Simulation summary

Task: estimate the SevenNet-0 (machine-learned potential) result for CaLa2Se3 (space group P-3m1).
Answer: volume 27.8 Å³/atom

Task: estimate the Stillinger-Weber (force field) result for ordered Cd0.5Zn0.5S (space group P3m1).
Answer: volume 22.1 Å³/atom